{"formula": "Mg3ZnTe4", "sg": "P-43m", "case": "Al substituting for Mg, 1 in 12", "xc": "RPBE", "calculated widest DOS gap near the Fermi level EF [eV]": 1.744, "calculated gap between the highest occupied and lowest unoccupied levels [eV]": 0.000}
{"formula": "CrAgCs2Cl6", "sg": "P-3m1, #164", "case": "neutral Cs self-interstitial, 30-site supercell, all Δμ = 0 relative to the elemental phases", "xc": "DFT (PBE)", "energy of formation [eV]": -0.71}
{"formula": "ScLuS2", "sg": "P4/mmm, #123", "xc": "DFT (PBEsol)", "average DOS within approximately ±0.4 eV of the Fermi level [states/eV per atom]": 0.484}
{"formula": "MoCrO5S", "sg": "Pm", "case": "sheet, 1 layer", "xc": "DFT (PBE)", "remark": "doubtful: it includes the strain energy of another functional's geometry", "enthalpy of formation [eV per atom]": -1.46}
{"formula": "Cu4NH", "sg": "P-42m, #111", "case": "biaxially strained by +1.2% in the (001) plane", "xc": "DFT (PBEsol)", "unit-cell parameter a [Å]": 4.040, "lattice parameter c [Å]": 3.910}
{"formula": "AgCuBr2", "sg": "R3m, #160", "case": "(11-20) slab, 6.1 Å thin film", "xc": "DFT (PBEsol)", "γ_surf [J m⁻²]": 0.02}
{"formula": "Al2CuRu", "sg": "P4/mmm, #123", "case": "Sn replacing Al, 1 out of 16", "xc": "DFT (PBEsol)", "unit-cell parameter a [Å]": 3.052, "lattice parameter c [Å]": 5.699, "average distance from the dopant site to its 14 nearest neighbors [Å]": 2.818, "relative change in mean atomic volume [%]": 1.699}
{"formula": "PdCu5P2As2", "sg": "Fmm2, #42", "xc": "DFT-LDA", "average DOS within approximately ±0.4 eV of the Fermi level [states/eV per atom]": 0.520}